First-principles data

Calculations on an ordered alloy with Te on 1 of 16 W sites in W [Im-3m] (neutral W15Te cell of symmetry Pm-3m, in tension along [100], other stresses relaxed) with r2SCAN yield a transverse strain perpendicular to the loading direction and to [010] at 1% tensile strain of -0.3 %, a transverse strain perpendicular to the loading direction and to [010] at 2.5% tensile strain of -0.8 %, a transverse strain perpendicular to the loading direction and to [010] at 5% tensile strain of -1.6 %, a transverse strain perpendicular to the loading direction and to [010] at 7.5% tensile strain of -2.3 %, a transverse strain perpendicular to the loading direction and to [010] at 10% tensile strain of -3.1 % and a transverse strain perpendicular to the loading direction and to [010] at 12.5% tensile strain of -3.9 %. Calculations on cubic MgAl2O4 [Fd-3m, No. 227] (spinel structure, in tension along [110], other stresses relaxed) with r2SCAN (remark: past the first instability in r2SCAN) yield a transverse strain along [001] at 17.5% tensile strain of -13.5 %, a transverse strain along [001] at 20% tensile strain of -14.7 %, a transverse strain along [001] at 22.5% tensile strain of -15.8 %, a transverse strain along [001] at 25% tensile strain of -16.5 %, a transverse strain along [001] at 27.5% tensile strain of -17.1 % and a transverse strain along [001] at 30% tensile strain of -17.7 %. Calculations on an ordered alloy with Nb on 1 of 16 Mo sites in Mo [Im-3m] (neutral Mo15Nb cell of symmetry Pm-3m, in tension along [100], other stresses relaxed) with r2SCAN yield a transverse strain along [010] at 1% tensile strain of -0.3 %, a transverse strain along [010] at 2.5% tensile strain of -0.6 %, a transverse strain along [010] at 5% tensile strain of -1.2 %, a transverse strain along [010] at 7.5% tensile strain of -1.8 %, a transverse strain along [010] at 10% tensile strain of -2.4 % and a transverse strain along [010] at 12.5% tensile strain of -3.2 %. With r2SCAN, we obtain for tetragonal TiAl [P4/mmm, No. 123] (L10 structure, under a constant hydrostatic tension of 2 GPa, in tension along [001], other stresses relaxed, stress and strain counted from the hydrostatic state) a transverse strain perpendicular to the loading direction and to [100] at 1% tensile strain of -0.3 % and a transverse strain perpendicular to the loading direction and to [100] at 2.5% tensile strain of -0.7 %. With r2SCAN, we obtain for tetragonal TaAl3 [I4/mmm, No. 139] (D022 structure, in tension along [111], other stresses relaxed) (remark: past the first instability in r2SCAN) a transverse strain perpendicular to the loading direction and to [1-10] at 15% tensile strain of -3.2 %, a transverse strain perpendicular to the loading direction and to [1-10] at 17.5% tensile strain of -3.8 %, a transverse strain perpendicular to the loading direction and to [1-10] at 20% tensile strain of -4.5 %, a transverse strain perpendicular to the loading direction and to [1-10] at 22.5% tensile strain of -5.1 %, a transverse strain perpendicular to the loading direction and to [1-10] at 25% tensile strain of -5.7 % and a transverse strain perpendicular to the loading direction and to [1-10] at 27.5% tensile strain of -6.4 %. Calculations on cubic Nb [Im-3m, No. 229] (in tension along [111], other stresses relaxed) with r2SCAN (remark: past the first instability in r2SCAN) yield a transverse strain perpendicular to the loading direction and to [1-10] at 30% tensile strain of -7.6 %, a transverse strain perpendicular to the loading direction and to [1-10] at 32.5% tensile strain of -8.0 %, a transverse strain perpendicular to the loading direction and to [1-10] at 35% tensile strain of -8.4 %, a transverse strain perpendicular to the loading direction and to [1-10] at 36.4% tensile strain of -8.7 %, a transverse strain perpendicular to the loading direction and to [1-10] at 37.5% tensile strain of -9.0 % and a transverse strain perpendicular to the loading direction and to [1-10] at 40% tensile strain of -9.6 %. With r2SCAN, we obtain for cubic SiC [F-43m, No. 216] (under a constant hydrostatic pressure of 4 GPa, in tension along [100], other stresses relaxed, stress and strain counted from the hydrostatic state) a transverse strain along [010] at 1% tensile strain of -0.3 %, a transverse strain along [010] at 2.5% tensile strain of -0.6 %, a transverse strain along [010] at 5% tensile strain of -1.1 %, a transverse strain along [010] at 7.5% tensile strain of -1.5 %, a transverse strain along [010] at 10% tensile strain of -1.9 % and a transverse strain along [010] at 12.5% tensile strain of -2.2 %. With r2SCAN, we obtain for a periodically ordered alloy containing 1 Nb_Ru per 16 Ru lattice sites in Ru [P6_3/mmc, No. 194] (neutral Ru15Nb cell of symmetry P-6m2, in tension along [0001], other stresses relaxed) a transverse strain along [2-1-10] at 1% tensile strain of -0.2 %, a transverse strain along [2-1-10] at 2.5% tensile strain of -0.5 %, a transverse strain along [2-1-10] at 5% tensile strain of -1.0 %, a transverse strain along [2-1-10] at 7.5% tensile strain of -1.4 %, a transverse strain along [2-1-10] at 8.8% tensile strain of -1.6 % and a transverse strain along [2-1-10] at 10% tensile strain of -1.8 %. Calculations on a periodically ordered alloy containing 1 S_Ge per 16 Ge lattice sites in Ge [Fd-3m, No. 227] (neutral Ge15S cell of symmetry R3m, in tension along [111], other stresses relaxed) with r2SCAN yield a transverse strain perpendicular to the loading direction and to [1-10] at 15% tensile strain of -2.3 %, a transverse strain perpendicular to the loading direction and to [1-10] at 17.5% tensile strain of -2.5 %, a transverse strain perpendicular to the loading direction and to [1-10] at 20% tensile strain of -2.7 % and a transverse strain perpendicular to the loading direction and to [1-10] at 22.5% tensile strain of -2.9 %. Calculations on hexagonal WC [P-6m2, No. 187] (WC-type structure, under a constant hydrostatic pressure of 4 GPa, in tension along [2-1-10], other stresses relaxed, stress and strain counted from the hydrostatic state) with r2SCAN yield a transverse strain along [0001] at 30% tensile strain of -3.3 %. Calculations on rhombohedral GeTe [R3m, No. 160] (polar rhombohedral structure, in compression along [2-1-10], other stresses relaxed) with r2SCAN yield a lateral strain normal to both the load axis and [01-10] at 12% axial compression of 6.6 %. Calculations on monoclinic ZrO2 [P2_1/c, No. 14] (baddeleyite structure, axes a < b < c, β = 99°, in tension along [001], other stresses relaxed) with r2SCAN (remark: past the peak, where the crystal may have given way) yield a transverse strain perpendicular to the loading direction and to [010] at 8.4% tensile strain of -0.5 %.